Calculated properties

At the r2SCAN-D4//PBE0-D3(BJ) level, the gas-phase reaction Si(OMe)3(StBu) → Si(OMe)3 + StBu (remark: not checked against measurements) shows an enthalpy of bond dissociation at 298 K of 373.9 kJ mol⁻¹.